At the r²SCAN+D3(BJ) level, Se substituting for S (Se_{S}) (6-fold site) in BaHfS3 (Cmmm, #65) (substituted fraction x = 1/18) shows a substitution energy of 0.60 eV. According to HSE06, Si substituting for P (Si_{P}) (site 1 of 5) in ordered In0.375Ga0.625P (Amm2, #38) (substituted fraction x = 1/16) (remark: doubtful) has a substitution energy of 2.06 eV. According to rMS-RPBEl, Sn substituting for Ga (Sn_{Ga}) in Ca2Cu3Ga2 (C2/m, #12) (substituted fraction x = 1/8) (remark: doubtful: it includes the strain energy of another functional's geometry) has a substitution energy of 0.08 eV. At the MACE-MPA-0 (machine-learned potential) level, Ti substituting for Ta (site 1 of 2) in Ta3V2CN4 (P-6m2) (1 in 12) shows a substitution energy of -0.86 eV. According to PBEsol, Bi substituting for Ge in TiMoSiGe (Pmm2) (1 in 8) has a substitution energy of 1.75 eV. At the SG4 level, Se substituting for S (Se_{S}) in HfZrCS (P-3m1, #164) (substituted fraction x = 1/8) (remark: doubtful: it includes the strain energy of another functional's geometry) shows a substitution energy of 0.75 eV. According to HSE06, Be substituting for Mg (Be_{Mg}) in hexagonal MgB2 (substituted fraction x = 1/24) has a substitution energy of 1.11 eV. According to PET-OMat-S (machine-learned potential), Ca substituting for Mg (Ca_{Mg}) in Mg2AuAg (P4/mmm, #123) (substituted fraction x = 1/16) has a substitution energy of 0.09 eV. At the SevenNet-0+D3(BJ) (machine-learned potential) level, Ga substituting for B (Ga_{B}) (site 2 of 3) in AlB5N6 (C2, #5) (substituted fraction x = 1/20) shows a substitution energy of 2.88 eV. According to r2SCAN, N substituting for O (N_{O}) (1-fold site) in SrFeCr2O8 (P-3, #147) (substituted fraction x = 1/24) has a substitution energy of 3.23 eV. According to WC, In substituting for Ag (In_{Ag}) (site 1 of 3) in SrAg6As2 (P4/mmm, #123) (substituted fraction x = 1/24) (remark: doubtful: it includes the strain energy of another functional's geometry) has a substitution energy of -0.39 eV. According to r2SCAN, Mn substituting for Ti (Mn_{Ti}) in TiNi7 (Fm-3m, #225) (substituted fraction x = 1/4) has a substitution energy of 0.65 eV.